Simulation summary

Task: estimate the CCSD(T)//ωB97X-D3(BJ) result for the gas-phase ion-pair formation e⁻ + BH3(PH3) → BH2(PH3)⁺ + H⁻ + e⁻ (remark: not checked against measurements).
Answer: thermochemical threshold energy at 0 K 9.82 eV

Task: estimate the transition-state theory on rev-vdW-DF2//r2SCAN+rVV10 result for H2 adsorbed on a full inhibitor layer of HCOOH (bound by HCOOH → CHO2* + ½ H2; 6.7 per nm²) on bare Cu(111) (1.48 nm² cell, gas at 10 Pa) (remark: r2SCAN+rVV10 missed its lab check on layers' densities and losses).
Answer: log10 of the equilibrium fractional coverage by the intact molecule, ignoring reactions (250 °C) -8.1

Q: What does RPBE//rev-vdW-DF2 give for Si2H6* dissociation to 2 SiH3* on CsCl-type RuSi(110) with Ru/Si termination (remark: not checked against measurements; an adsorbate has partly split)?
A: The reaction energy (each species adsorbed separately) is 0.01 eV.

Q: What does PW6B95-D3(BJ)//ωB97X-D3(BJ) give for the gas-phase abstraction Al(CH3CH(CH3)O)(CH3)2 + OH → Al(CH3CH(CH3)O)(CH2)(CH3) + H2O (remark: the same calculation in ωB97M-V missed its lab check on activation energies; the saddle lies below the separated products)?
A: The activation enthalpy at 298 K (from separated reactants, doublet path) is -98.2 kJ/mol.

Q: What does transition-state theory with Eckart tunneling on PW6B95-D3(BJ)//ωB97X-D3(BJ) give for the gas-phase protolysis InCp + HCOOH → In(HCOO) + CpH (remark: the same calculation in ωB97M-V missed its lab check on rates)?
A: The log10 of the rate constant in cm³ molecule⁻¹ s⁻¹ (100 °C, high-pressure limit) is -20.4, the log10 of the rate constant in cm³ molecule⁻¹ s⁻¹ (200 °C, high-pressure limit) is -19.1, the log10 of the rate constant in cm³ molecule⁻¹ s⁻¹ (300 °C, high-pressure limit) is -18.2 and the log10 of the rate constant in cm³ molecule⁻¹ s⁻¹ (400 °C, high-pressure limit) is -17.5.

Q: What does r2SCAN+rVV10 give for the reaction O-H* + Ru(tmm)(CO)3 → O-Ru(CO)3(tmm·H)* (Ru(tmm)(CO)3 = tricarbonyl(trimethylenemethane)ruthenium) at a full inhibitor layer of (dimethylamino)trimethylsilane (bound by SiMe3(NMe2) + H* → SiC3H9* + C2H7N; 0.7 per nm²) on methyl-terminated amorphous SiO2 with residual OH (2.8 Si-CH3 and 1.4 OH per nm²), a model of SiOCH (1.45 nm² supercell) (remark: one patch of a glass that a learned potential made; the slab may have a lower form)?
A: The Bader charge of the reacting O atom at the transition state is -1.44 e, the Bader charge of the reacting H atom at the transition state is 0.49 e, the Bader charge of the reacting Ru atom at the transition state is 1.00 e and the Bader charge of the reacting C atom at the transition state is -0.19 e.

Q: What does r2SCAN-D4/SMD//B3LYP-D4 give for hydrolytic cleavage of the silicon–oxygen bond of the low-k organosilicate model compound Si(CH3)2(OH)-OSi(OH)3 by H3O⁺ in aqueous acid (explicit solvation by 3 further H2O, 1 mol dm⁻³ etchant, by an associative mechanism) (remark: this method missed its lab check; the change with temperature is unreliable; probably too high, as the hydronium must stay beside the bond)?
A: The log10 of the Eyring rate per bond in s⁻¹ (80 °C, 1 mol/L of etchant) is -3.6 and the log10 of the Eyring rate per bond in s⁻¹ (160 °C, 1 mol/L of etchant) is -2.4.

Task: estimate the CCSD(T)//PBE0-D3(BJ) result for the gas-phase reaction SeMe(NCO) → SeMe + NCO (remark: not checked against measurements).
Answer: bond dissociation enthalpy at 298 K 251.2 kJ/mol

Q: What does DFT-r2SCAN give for a ruthenium-on-silicon substitution in 4H-silicon carbide (4H polytype, Si(h) site, q = 0)?
A: The distance from Ru to C (the 3 nearest C) is 1.99 Å, the stretching force constant between Ru and C (the 3 nearest C) is 10.9 eV/Å², the distance from Ru to C (the 4th nearest C) is 2.01 Å and the stretching force constant between Ru and C (the 4th nearest C) is 11.4 eV/Å².

Task: estimate the r2SCAN+rVV10 result for a substrate-free HfO2 film 6 cation layers thick, cut parallel to the (001) plane of the tetragonal P42/nmc crystal (orientation given for a 3.6 × 3.6 × 5.2 Å bulk cell, each surface carrying 2 adsorbed HF per 25 Å²) (remark: not checked against measurements; it may have no barrier to the lower form; sensitive to the arrangement of H; only metastable; the k-mesh can miss a band edge).
Answer: ionisation energy (mean of both faces) 7.46 eV, electron affinity (mean of both faces) 2.80 eV and computed band gap (counting any surface states) 4.66 eV

Q: What does r2SCAN+rVV10 give for the reaction O-H* + SiMe3(NMe2) → O-SiMe3* + HNMe2 (first ligand exchange) on GaAs(110) with full OH coverage of the surface Ga sites and full H coverage of the surface As sites (one per site) (1.35 nm² surface cell)?
A: The zero-point correction to the activation barrier (from the adsorbed state) is -0.01 eV, the zero-point correction to the transition-state energy (relative to the separated reactants) is 0.01 eV, the zero-point correction to the adsorption energy before reaction is 0.02 eV and the zero-point correction to the reaction energy (from the separated reactants to the separated products) is 0.07 eV.

Task: estimate the TASK result for the Pt-Ag compound PtAg3 (space group Pm-3m) (remark: not checked against measurements).
Answer: product ρλ of resistivity and mean free path (constant mean free path) 10.7 ×10⁻¹⁶ Ω m²

Q: What does DFT-r2SCAN give for vacancy-mediated migration of lanthanum in scandium trialuminide (Al3Sc) (space group Pm-3m) (substitutional on the Al site, paired with V_Al) (remark: this method missed its lab check)?
A: The activation energy of diffusion at a fixed vacancy concentration is 0.76 eV.

Q: What does rev-vdW-DF2 on r2SCAN+rVV10 geometries give for the reaction Si-N + HCl → Si-Cl + H-N of one molecule with one Si-N bond in amorphous SiOCN with 11% H (modelled as Si40O40N18C10H14) (at one 1.75 Å bond picked for a low product, with the attacked Si bonded to 2 O and 2 N, and the leaving N to 3 Si at angles of 125° and 126° to the bond) (remark: barely checked against measurements; the glass is a bond-switching model; probably about 0.2 eV too low, to judge by coupled cluster on molecules; the highest of 2 saddles)?
A: The transition-state energy (relative to the free gas and the empty glass) is 0.45 eV and the activation barrier (from the molecule's lowest state beside the bond) is 0.95 eV.

Task: estimate the scalar-relativistic Hartree-Fock result for an isolated system of one neutral krypton atom and one neutral antimony atom (lowest-energy state found, with respect to the isolated atoms) (remark: not checked against measurements).
Answer: interaction energy (0.7 Å apart) 937.9 eV, interaction energy (0.8 Å apart) 574.0 eV, interaction energy (0.9 Å apart) 357.8 eV, interaction energy (1 Å apart) 232.0 eV, interaction energy (1.1 Å apart) 156.2 eV and interaction energy (1.2 Å apart) 108.0 eV

Task: estimate the PBEsol ΔSCF on r2SCAN+rVV10 geometries result for a Cl atom (bonded to Si, and to Ru of the surface) of intact adsorbed SiMe3Cl on clean (0001) surface of ruthenium (areal coverage of 0.99 per square nanometer) (remark: not checked against measurements; at best metastable, as a reacted form is lower).
Answer: core-level Cl 2p3/2 binding-energy shift (relative to Cl bonded to Si in gaseous SiMe3Cl, after adding the adsorbate-free surface's work function) -0.50 eV